First-principles data

1. MoN (Pnma), Au solute, rich limits from the elemental reference phases or the onset of spontaneous vacancy formation, neglecting secondary compound phases: RPBE on r2SCAN geometries (remark: the same calculation in r2SCAN missed its lab check; the perfect host can distort, which makes this less sure; this route is in doubt) activation energy for Mo-vacancy-mediated diffusion at equilibrium under Mo-rich conditions, referenced to the most stable site 2.60 eV, N-rich equilibrium activation enthalpy of diffusion via V_Mo, with its most stable site as the zero of energy 2.16 eV
2. MoC (P-6m2), Mn solute, rich limits from the elemental reference phases or the onset of spontaneous vacancy formation, neglecting secondary compound phases: DFT (r2SCAN) (remark: this method missed its lab check) activation energy for Mo-vacancy-mediated diffusion at equilibrium under Mo-rich conditions, referenced to the most stable site 8.66 eV, Mo-rich equilibrium activation enthalpy of diffusion via V_C, with its most stable site as the zero of energy 6.97 eV, C-rich equilibrium activation enthalpy of diffusion via V_Mo, with its most stable site as the zero of energy 8.23 eV, activation energy for C-vacancy-mediated diffusion at equilibrium under C-rich conditions, referenced to the most stable site 8.25 eV
3. Mo3Al (Pm-3n), Ga solute, rich limits from the elemental reference phases or the onset of spontaneous vacancy formation, neglecting secondary compound phases: DFT (r2SCAN) (remark: this method missed its lab check; this route is in doubt) activation energy for Mo-vacancy-mediated diffusion at equilibrium under Mo-rich conditions, referenced to the most stable site 7.64 eV, Al-rich equilibrium activation enthalpy of diffusion via V_Mo, with its most stable site as the zero of energy 5.94 eV